Calculated properties

## HfO2/SiO2/Si0.75Ge0.25(001) (channel strained to Si), Hf atom (bonded to 6 O at 1.97 to 2.20 Å; 4.9 Å into the amorphous HfO2 from the SiO2/HfO2 interface nearest the channel's upper face) in a stack
HSE06 results
remark: one small model of the interface; the alloy is an ordered stand-in
ground-state intrinsic atomic orbital (IAO) charge on the hafnium atom: 1.56 e

## a-HfO2/a-SiO2 stack, Hf atom (bonded to 6 O at 2.01 to 2.22 Å; 4.2 Å from the defect's centre; 1.5 Å into the amorphous HfO2 from the interface) at interstitial O (charge -2; 0.3 Å into the amorphous SiO2 from the interface) in a stack
HSE06 results
remark: one small model of the interface; includes a wider rearrangement of the stack; atoms move off their sites
ground-state intrinsic atomic orbital (IAO) charge on the hafnium atom: 1.59 e